First-principles data

With PW6B95-D3(BJ)//ωB97X-D3(BJ), we obtain for the reactant complex of the gas-phase abstraction MoO2I2 + SiCl3 → MoO2I + SiCl3I (doublet) (remark: not checked against measurements) a H$_{rel}$ (298 K, separated reactants as zero) of -31.7 kJ/mol.
With r2SCAN+rVV10, we obtain for a single molybdenum adatom on molybdenum (110) with gold on a quarter of the top-layer lattice sites (remark: the adatom is metastable, as it's lower once it enters or rearranges the surface; the added element's arrangement is assumed) a shortest interatomic distance to Mo at the equilibrium adsorption site (lowest in energy) of 2.36 Å, a height above the topmost atom of the clean surface at the most stable adsorption site of 1.41 Å, a net Bader charge at the lowest-energy adsorption site of 0.08 e and an absolute Hirshfeld spin moment of the adatom at its most stable site of 0.00 μB.